Computed values

Boltzmann equation in PET-OMat, on a structure that the potential relaxed and DFT didn't gives Gd2CdO4 (Fd-3m) (temperature: 300) (remark: without scattering by spins) an average κ_L at 300 K (MLIP, BTE) of 5.90 W/(m·K), a lattice thermal conductivity (LTC) along the highest-LTC direction, MLFF-based BTE, 300 K of 5.90 W/(m·K), a Boltzmann-transport lattice thermal conductivity κ_l along the poorest-conducting direction at 300 K from a machine-learned force field of 5.90 W/(m·K), a κ_L anisotropy (max/min) at 300 K from the phonon BTE with an ML potential of 1.00, a Tr(κ_L)/3 of the isotope-pure crystal at 300 K from the phonon Boltzmann equation with an ML interatomic potential of 5.94 W/(m·K) and a κ_ph(300 K) along a from Boltzmann transport with a machine-learned force field of 5.90 W/(m·K).
Boltzmann equation in PET-MAD, on a structure that the potential relaxed and DFT didn't gives Cu2MgO4 (I4_1/a) (temperature: 300) an average κ_L at 300 K (MLIP, BTE) of 5.03 W/(m·K), a lattice thermal conductivity (LTC) along the highest-LTC direction, MLFF-based BTE, 300 K of 5.36 W/(m·K), a Boltzmann-transport lattice thermal conductivity κ_l along the poorest-conducting direction at 300 K from a machine-learned force field of 4.37 W/(m·K), a κ_L anisotropy (max/min) at 300 K from the phonon BTE with an ML potential of 1.23, a Tr(κ_L)/3 of the isotope-pure crystal at 300 K from the phonon Boltzmann equation with an ML interatomic potential of 5.08 W/(m·K) and a mean frequency-normalised phonon linewidth at 300 K from MLIP-based Boltzmann transport of 3.00 %.
Boltzmann equation in PET-MAD, on a structure that the potential relaxed and DFT didn't predicts that YScNi2Sb2 (P-4m2) (temperature: 300) has an average κ_L at 300 K (MLIP, BTE) of 7.01 W/(m·K), a lattice thermal conductivity (LTC) along the highest-LTC direction, MLFF-based BTE, 300 K of 7.38 W/(m·K), a Boltzmann-transport lattice thermal conductivity κ_l along the poorest-conducting direction at 300 K from a machine-learned force field of 6.28 W/(m·K), a κ_L anisotropy (max/min) at 300 K from the phonon BTE with an ML potential of 1.18, a Tr(κ_L)/3 of the isotope-pure crystal at 300 K from the phonon Boltzmann equation with an ML interatomic potential of 7.17 W/(m·K) and a mean frequency-normalised phonon linewidth at 300 K from MLIP-based Boltzmann transport of 0.73 %.
Boltzmann equation in PET-OMat, on a structure that the potential relaxed and DFT didn't predicts that SnVBO4 (Pnma) (temperature: 300) has an average κ_L at 300 K (MLIP, BTE) of 5.15 W/(m·K), a lattice thermal conductivity (LTC) along the highest-LTC direction, MLFF-based BTE, 300 K of 5.95 W/(m·K), a Boltzmann-transport lattice thermal conductivity κ_l along the poorest-conducting direction at 300 K from a machine-learned force field of 4.74 W/(m·K), a κ_L anisotropy (max/min) at 300 K from the phonon BTE with an ML potential of 1.25, a Tr(κ_L)/3 of the isotope-pure crystal at 300 K from the phonon Boltzmann equation with an ML interatomic potential of 5.22 W/(m·K) and a mean frequency-normalised phonon linewidth at 300 K from MLIP-based Boltzmann transport of 1.75 %.
Boltzmann equation in PET-MAD, on a structure that the potential relaxed and DFT didn't predicts that GaAl4As5 (R3m) (temperature: 300) has an average κ_L at 300 K (MLIP, BTE) of 43.90 W/(m·K), a lattice thermal conductivity (LTC) along the highest-LTC direction, MLFF-based BTE, 300 K of 50.32 W/(m·K), a Boltzmann-transport lattice thermal conductivity κ_l along the poorest-conducting direction at 300 K from a machine-learned force field of 31.07 W/(m·K), a κ_L anisotropy (max/min) at 300 K from the phonon BTE with an ML potential of 1.62, a Tr(κ_L)/3 of the isotope-pure crystal at 300 K from the phonon Boltzmann equation with an ML interatomic potential of 44.35 W/(m·K) and a mean frequency-normalised phonon linewidth at 300 K from MLIP-based Boltzmann transport of 0.30 %.
Boltzmann equation in PET-MAD, on a structure that the potential relaxed and DFT didn't predicts that KZn2GaSiAs2S2 (P3m1) (temperature: 300) has an average κ_L at 300 K (MLIP, BTE) of 7.07 W/(m·K), a lattice thermal conductivity (LTC) along the highest-LTC direction, MLFF-based BTE, 300 K of 8.97 W/(m·K), a Boltzmann-transport lattice thermal conductivity κ_l along the poorest-conducting direction at 300 K from a machine-learned force field of 3.27 W/(m·K), a κ_L anisotropy (max/min) at 300 K from the phonon BTE with an ML potential of 2.75, a Tr(κ_L)/3 of the isotope-pure crystal at 300 K from the phonon Boltzmann equation with an ML interatomic potential of 7.33 W/(m·K) and a mean frequency-normalised phonon linewidth at 300 K from MLIP-based Boltzmann transport of 1.19 %.
Boltzmann equation in PET-MAD, on a structure that the potential relaxed and DFT didn't gives SiC (F-43m) (temperature: 300, grain: 20) an average κ_L at 300 K (MLIP, BTE) of 483.95 W/(m·K), a lattice thermal conductivity (LTC) along the highest-LTC direction, MLFF-based BTE, 300 K of 483.95 W/(m·K), a Boltzmann-transport lattice thermal conductivity κ_l along the poorest-conducting direction at 300 K from a machine-learned force field of 483.95 W/(m·K), a κ_L anisotropy (max/min) at 300 K from the phonon BTE with an ML potential of 1.00, a Tr(κ_L)/3 of the isotope-pure crystal at 300 K from the phonon Boltzmann equation with an ML interatomic potential of 548.33 W/(m·K) and a mean frequency-normalised phonon linewidth at 300 K from MLIP-based Boltzmann transport of 0.16 %. When it is measured, the thermal conductivity is 490 W/(m K) (β (3C), single crystal, 300 K).
Boltzmann equation in PET-MAD, on a structure that the potential relaxed and DFT didn't gives PtGa2GeS4 (P1) (temperature: 300) an average κ_L at 300 K (MLIP, BTE) of 10.84 W/(m·K), a lattice thermal conductivity (LTC) along the highest-LTC direction, MLFF-based BTE, 300 K of 12.72 W/(m·K), a Boltzmann-transport lattice thermal conductivity κ_l along the poorest-conducting direction at 300 K from a machine-learned force field of 9.08 W/(m·K), a κ_L anisotropy (max/min) at 300 K from the phonon BTE with an ML potential of 1.40, a Tr(κ_L)/3 of the isotope-pure crystal at 300 K from the phonon Boltzmann equation with an ML interatomic potential of 10.98 W/(m·K) and a mean frequency-normalised phonon linewidth at 300 K from MLIP-based Boltzmann transport of 0.80 %.
Boltzmann equation in PET-MAD, on a structure that the potential relaxed and DFT didn't predicts that TlLaIn12Te20 (C2) (temperature: 300) has an average κ_L at 300 K (MLIP, BTE) of 0.34 W/(m·K), a lattice thermal conductivity (LTC) along the highest-LTC direction, MLFF-based BTE, 300 K of 0.45 W/(m·K), a Boltzmann-transport lattice thermal conductivity κ_l along the poorest-conducting direction at 300 K from a machine-learned force field of 0.25 W/(m·K), a κ_L anisotropy (max/min) at 300 K from the phonon BTE with an ML potential of 1.82, a Tr(κ_L)/3 of the isotope-pure crystal at 300 K from the phonon Boltzmann equation with an ML interatomic potential of 0.34 W/(m·K) and a mean frequency-normalised phonon linewidth at 300 K from MLIP-based Boltzmann transport of 2.44 %.
Boltzmann equation in PET-OMat, on a structure that the potential relaxed and DFT didn't gives GdInO3 (R-3) (temperature: 300) an average κ_L at 300 K (MLIP, BTE) of 6.92 W/(m·K), a lattice thermal conductivity (LTC) along the highest-LTC direction, MLFF-based BTE, 300 K of 7.14 W/(m·K), a Boltzmann-transport lattice thermal conductivity κ_l along the poorest-conducting direction at 300 K from a machine-learned force field of 6.47 W/(m·K), a κ_L anisotropy (max/min) at 300 K from the phonon BTE with an ML potential of 1.10, a Tr(κ_L)/3 of the isotope-pure crystal at 300 K from the phonon Boltzmann equation with an ML interatomic potential of 6.94 W/(m·K) and a mean frequency-normalised phonon linewidth at 300 K from MLIP-based Boltzmann transport of 2.66 %.
Boltzmann equation in PET-OMat, on a structure that the potential relaxed and DFT didn't predicts that MnAlF6 (P-1) (temperature: 300) has an average κ_L at 300 K (MLIP, BTE) of 6.18 W/(m·K), a lattice thermal conductivity (LTC) along the highest-LTC direction, MLFF-based BTE, 300 K of 8.07 W/(m·K), a Boltzmann-transport lattice thermal conductivity κ_l along the poorest-conducting direction at 300 K from a machine-learned force field of 4.32 W/(m·K), a κ_L anisotropy (max/min) at 300 K from the phonon BTE with an ML potential of 1.87, a Tr(κ_L)/3 of the isotope-pure crystal at 300 K from the phonon Boltzmann equation with an ML interatomic potential of 6.18 W/(m·K) and a mean frequency-normalised phonon linewidth at 300 K from MLIP-based Boltzmann transport of 2.49 %.
Boltzmann equation in PET-MAD, on a structure that the potential relaxed and DFT didn't gives CuGaSe2 (P-4m2) (temperature: 300) an average κ_L at 300 K (MLIP, BTE) of 7.26 W/(m·K), a lattice thermal conductivity (LTC) along the highest-LTC direction, MLFF-based BTE, 300 K of 7.61 W/(m·K), a Boltzmann-transport lattice thermal conductivity κ_l along the poorest-conducting direction at 300 K from a machine-learned force field of 6.56 W/(m·K), a κ_L anisotropy (max/min) at 300 K from the phonon BTE with an ML potential of 1.16, a Tr(κ_L)/3 of the isotope-pure crystal at 300 K from the phonon Boltzmann equation with an ML interatomic potential of 7.34 W/(m·K) and a mean frequency-normalised phonon linewidth at 300 K from MLIP-based Boltzmann transport of 2.38 %.
Boltzmann equation in PET-MAD, on a structure that the potential relaxed and DFT didn't gives KAuO2 (Pmmm) (temperature: 300) an average κ_L at 300 K (MLIP, BTE) of 10.52 W/(m·K), a lattice thermal conductivity (LTC) along the highest-LTC direction, MLFF-based BTE, 300 K of 26.58 W/(m·K), a Boltzmann-transport lattice thermal conductivity κ_l along the poorest-conducting direction at 300 K from a machine-learned force field of 2.28 W/(m·K), a κ_L anisotropy (max/min) at 300 K from the phonon BTE with an ML potential of 11.67, a Tr(κ_L)/3 of the isotope-pure crystal at 300 K from the phonon Boltzmann equation with an ML interatomic potential of 10.57 W/(m·K) and a mean frequency-normalised phonon linewidth at 300 K from MLIP-based Boltzmann transport of 2.28 %.
Boltzmann equation in PET-MAD, on a structure that the potential relaxed and DFT didn't predicts that Bi2Nb3Te5 (R3m) (temperature: 300) has an average κ_L at 300 K (MLIP, BTE) of 5.09 W/(m·K), a lattice thermal conductivity (LTC) along the highest-LTC direction, MLFF-based BTE, 300 K of 5.33 W/(m·K), a Boltzmann-transport lattice thermal conductivity κ_l along the poorest-conducting direction at 300 K from a machine-learned force field of 4.97 W/(m·K), a κ_L anisotropy (max/min) at 300 K from the phonon BTE with an ML potential of 1.07, a Tr(κ_L)/3 of the isotope-pure crystal at 300 K from the phonon Boltzmann equation with an ML interatomic potential of 5.14 W/(m·K) and a mean frequency-normalised phonon linewidth at 300 K from MLIP-based Boltzmann transport of 0.66 %.
Boltzmann equation in PET-MAD, on a structure that the potential relaxed and DFT didn't predicts that Tl2Ba2Bi2Mg11F34 (P-1) (temperature: 300) has an average κ_L at 300 K (MLIP, BTE) of 1.09 W/(m·K), a lattice thermal conductivity (LTC) along the highest-LTC direction, MLFF-based BTE, 300 K of 1.18 W/(m·K), a Boltzmann-transport lattice thermal conductivity κ_l along the poorest-conducting direction at 300 K from a machine-learned force field of 0.97 W/(m·K), a κ_L anisotropy (max/min) at 300 K from the phonon BTE with an ML potential of 1.21, a Tr(κ_L)/3 of the isotope-pure crystal at 300 K from the phonon Boltzmann equation with an ML interatomic potential of 1.10 W/(m·K) and a mean frequency-normalised phonon linewidth at 300 K from MLIP-based Boltzmann transport of 4.43 %.
Boltzmann equation in PET-MAD, on a structure that the potential relaxed and DFT didn't predicts that Tl2TiW2Se6 (P-62m) (temperature: 300) has an average κ_L at 300 K (MLIP, BTE) of 2.03 W/(m·K), a lattice thermal conductivity (LTC) along the highest-LTC direction, MLFF-based BTE, 300 K of 2.88 W/(m·K), a Boltzmann-transport lattice thermal conductivity κ_l along the poorest-conducting direction at 300 K from a machine-learned force field of 0.31 W/(m·K), a κ_L anisotropy (max/min) at 300 K from the phonon BTE with an ML potential of 9.24, a Tr(κ_L)/3 of the isotope-pure crystal at 300 K from the phonon Boltzmann equation with an ML interatomic potential of 2.12 W/(m·K) and a mean frequency-normalised phonon linewidth at 300 K from MLIP-based Boltzmann transport of 2.01 %.